Task: estimate the PET-OMat-S (machine-learned potential) result for La3GeN2 (space group I4/mmm).
Answer: volume per atom 24.1 Å^3/atom

Q: What does WC give for Mn$_2$B$_3$ (space group #194)?
A: The electronic DOS in a window of about ±0.2 eV centered on the Fermi energy is 0.516 states/eV per atom.

Q: What does MACE-MPA-0 (machine-learned potential) give for Rh3GaGe2 (space group P6/mmm)?
A: The min. optical phonon freq. at Γ (imag. as negative) is -85.42 cm-1.

Q: What does RS-DDH give for Al5P2As3 (space group I-4m2) (at 2 GPa)?
A: The reflectance at 589 nm is 23.85 %, the real part of the complex refractive index at 589 nm is 2.909, the optical extinction coefficient at a wavelength of 589 nm is 0.000, the real part of the complex refractive index at 193 nm is 2.103 and the optical extinction coefficient at a wavelength of 193 nm is 3.089.

Q: What does PBEsol give for NaBrF$_2$ (space group #166) (pressurized to 10 GPa) (remark: doubtful)?
A: The orientationally averaged effective hole mass (harmonic average) is 0.839 m_e.

Q: What does rSCAN give for Sn2GeSi5 (space group Amm2)?
A: The electron effective mass is 0.13 m_e.

Task: estimate the WC result for TiNi$_4$Au (space group #216) (pressurized to 5 GPa).
Answer: calculated E$_{gap}$ 0.00 eV

Task: estimate the r2SCAN0 result for ScInPbCl$_6$ (space group #149).
Answer: calculated E$_{gap}$ 5.27 eV

Task: estimate the r²SCAN result for TiNi$_4$Ag (space group #216) (pressurized to 10 GPa).
Answer: volume per atom 11.7 Å^3/atom

Task: estimate the PBEsol result for CrRuFe2 (space group P4/mmm) (+2.4% uniaxial strain along [110], other dimensions held) (remark: doubtful).
Answer: electronic DOS in a window of about ±0.2 eV centered on the Fermi energy 1.157 states/eV per atom, mean carrier speed at the Fermi energy 3.313 10⁵ m/s, spin polarization near the Fermi level -30.28 %, maximum spin magnetic moment on a single atom 1.429 Bohr magnetons, strain energy per atom 8.696 meV per atom and applied uniaxial stress (σ > 0 for tension) 9.966 GPa

Q: What does LDA give for tetragonal BaNi2As2 (space group I4/mmm)?
A: The electronic DOS in a window of about ±0.2 eV centered on the Fermi energy is 0.752 states/eV per atom.

Q: What does PBEsol+DMFT give for Mn$_5$Si$_2$Al (space group #139)?
A: The largest long-lived d-shell local moment in the paramagnetic state is 2.238 Bohr magnetons and the largest instantaneous d-shell moment m$_{inst}$ is 2.736 Bohr magnetons.